orthorhombic SrFe2NAs in Cmcm was studied in PBEsol, where its N(E) within ~0.4 eV of E_F equals 0.740 states/eV per atom.

Within HSE12s, neutral Bi on the Sr site (BiSr) (site 2 of 4) in tetragonal Sr10Bi4O3 in I4/mmm (34-atom cell) (remark: doubtful) is found to have a N(E) within ~0.4 eV of E_F of 0.243 states/eV per atom.

A neutral Zr vacancy (site 4 of 4) in Hf2Zr4TiN7 in Cm (42-atom cell) was studied in r2SCAN, where its N(E) within ~0.4 eV of E_F equals 0.309 states/eV per atom.

Within SCAN+rVV10, hexagonal TiCr in P63/mmc is found to have a N(E) within ~0.4 eV of E_F of 1.270 states/eV per atom.

Within HSE06, neutral Sc on the Zn site (ScZn) (site 2 of 3) in orthorhombic Sc6Zn5Si in Cmmm (36-atom cell) is found to have a N(E) within ~0.4 eV of E_F of 0.556 states/eV per atom.

Within optPBE-vdW, a Sb-for-Sn substitution (SbSn) in tetragonal Sc2Pd2Sn in P4/mbm (1 in 6) is found to have a N(E) within ~0.4 eV of E_F of 0.581 states/eV per atom.

Within HSE12, tetragonal CaLa4Te5 in I4/m is found to have a N(E) within ~0.4 eV of E_F of 0.429 states/eV per atom.

N substituting for C in Ni3InC in R-3m (1 in 7) was studied in PBEsol, where its N(E) within ~0.4 eV of E_F equals 0.503 states/eV per atom.

Within HSE06, orthorhombic Co5RuGe2Si in Amm2 (remark: doubtful: it relaxed to a cell whose proportions differ from the given one's by over 8%) is found to have a N(E) within ~0.4 eV of E_F of 0.195 states/eV per atom, a spin polarization near the Fermi level of -2.59 %, a maximum atom-resolved spin moment of 1.848 μB and an excess enthalpy over a mechanical mixture of P-62m Ru6Ge2Si and P-62m Co6Ge2Si of -137.3 meV/atom.

Within SCAN+rVV10, hexagonal Ti5Sn3 in P63/mcm is found to have a N(E) within ~0.4 eV of E_F of 0.849 states/eV per atom.

tetragonal MgPd7As2Te2 in I4/mmm was studied in r2SCAN+SOC, where its N(E) within ~0.4 eV of E_F equals 0.395 states/eV per atom.

Ti2V6C4AsP3 in Cm was studied in r2SCAN (remark: doubtful: the average over energy may be far from the value at the Fermi level itself, and can even change the other way), where its N(E) within ~0.4 eV of E_F equals 0.389 states/eV per atom.

A Sc-for-In substitution (ScIn) in rock-salt InSe in Fm-3m (6.25% Sc) was studied in HSE06 (remark: doubtful: the k-mesh, or the interpolation on it, may be too coarse), where its N(E) within ~0.4 eV of E_F equals 0.370 states/eV per atom.

Within HISS, rhombohedral MnNi2Al4 in R-3m is found to have a N(E) within ~0.4 eV of E_F of 0.196 states/eV per atom, a spin polarization near the Fermi level of 31.78 % and a maximum atom-resolved spin moment of 3.875 μB.

A neutral Ga-on-Zr antisite (site 1 of 2) in Zr4AuGaN2 in P-6m2 (32-atom cell) was studied in r2SCAN+SOC, where its N(E) within ~0.4 eV of E_F equals 0.419 states/eV per atom.

An As-for-Si substitution (AsSi) (site 3 of 5) in monoclinic ordered Sn0.5Ge0.1875Si0.3125 in Pm (1 in 10) was studied in r2SCAN+rVV10, where its N(E) within ~0.4 eV of E_F equals 0.139 states/eV per atom.

A neutral Ir interstitial (Ir_{i}) in monoclinic Ba2Ir3O8 in C2/m (26-atom cell) was studied in r2SCAN (remark: doubtful: the average over energy may be far from the value at the Fermi level itself, and can even change the other way), where its N(E) within ~0.4 eV of E_F equals 0.408 states/eV per atom.

An Ag-for-Ru substitution (AgRu) (next to 6 Cu and 6 Ru) in rhombohedral Ru2Ni2Cu3 in R3m (12.5% Ag) was studied in PBEsol, where its N(E) within ~0.4 eV of E_F equals 0.973 states/eV per atom.

tetragonal FeNi5P in P4/mmm was studied in mBEEF, where its N(E) within ~0.4 eV of E_F equals 0.488 states/eV per atom, its spin polarization near the Fermi level equals -34.08 % and its maximum atom-resolved spin moment equals 3.361 μB.

Within r2SCAN, rhombohedral Y8CSe3S4 in R-3m is found to have a N(E) within ~0.4 eV of E_F of 0.337 states/eV per atom.

Within SOGGA, luzonite Cu3AsS4 is found to have a N(E) within ~0.4 eV of E_F of 0.227 states/eV per atom.

hexagonal Nb3Se4 in P63/m was studied in PBEsol, where its N(E) within ~0.4 eV of E_F equals 0.409 states/eV per atom.

Within HSE06, a Cu-for-Pd substitution (CuPd) (site 2 of 3) in orthorhombic Y2Pd4GaSn3 in C222 (1 in 12) is found to have a N(E) within ~0.4 eV of E_F of 0.390 states/eV per atom.

Ge at a substitutional site (GeTi) (14-fold site) in omega-phase Ti (1 in 36) was studied in r2SCAN, where its N(E) within ~0.4 eV of E_F equals 1.008 states/eV per atom.

A Cd-for-Ca substitution (CdCa) (14-fold site) in orthorhombic Ca5MgGa2 in Fmmm (1 in 20) was studied in r2SCAN, where its N(E) within ~0.4 eV of E_F equals 0.770 states/eV per atom.

A Sb-for-Ge substitution (SbGe) (4-fold site) in orthorhombic GeS in Amm2 (1 in 12) was studied in r2SCAN+rVV10, where its N(E) within ~0.4 eV of E_F equals 0.145 states/eV per atom.

Within MS1, a neutral Ca interstitial (Ca_{i}) in hexagonal CaYPt4In2 in P-6m2 (32-atom cell) is found to have a N(E) within ~0.4 eV of E_F of 0.428 states/eV per atom.

A neutral La vacancy (VLa) in tetragonal LaCu2O4 in I41/a (28-atom cell) was studied in LDA, where its N(E) within ~0.4 eV of E_F equals 0.332 states/eV per atom, its net spin magnetization integrated over the cell equals 0.000 μB and its maximum atom-resolved spin moment equals 0.000 μB.

Neutral Sn on the Hf site (SnHf) (14-fold site) in hexagonal Hf5Sn4 in P63/mcm (36-atom cell) was studied in PBEsol, where its N(E) within ~0.4 eV of E_F equals 0.510 states/eV per atom.

Within HSE06, a neutral Ba vacancy (VBa) in cubic Ba2SnBiO6 in Fm-3m (40-atom cell) (remark: doubtful) is found to have a N(E) within ~0.4 eV of E_F of 0.069 states/eV per atom.

orthorhombic Mo2VSnS8 in Imm2 was studied in r2SCAN+D3(BJ), where its N(E) within ~0.4 eV of E_F equals 0.211 states/eV per atom, its spin polarization near the Fermi level equals 34.69 % and its maximum atom-resolved spin moment equals 1.231 μB.

A neutral Sr interstitial in Sr3Pd4Sb4 in Immm (33-atom cell) was studied in r2SCAN+SOC, where its N(E) within ~0.4 eV of E_F equals 0.416 states/eV per atom.